Simulation summary

crystal	space group	case	functional	remark	result
interstitial O in amorphous In-Ga-Zn-O with an In:Ga:Zn atomic ratio of 10:1:1	-	site hosting a peroxo group at defect charge 0, one O having In and Ga neighbors at 2.12 and 2.15 Å respectively, its partner two In at 2.17 and 2.18 Å	DFT (r2SCAN)	a learned potential made the glass; not checked against measurements, and a related check on crystals missed; a single hole may be bound too weakly; one site in one model; includes a lasting rearrangement of the glass; a lower form of another sort isn't counted	transition level ε(−/2−) measured down from the CBM 0.83 eV; transition level ε(−/2−) measured from the VBM 0.16 eV
2H-MoS2	P63/mmc	Sr on Mo's site	DD-RSH-CAM	a lower state may be missing; the carriers may be the host's own	transition level ε(−/2−) measured down from the CBM 0.49 eV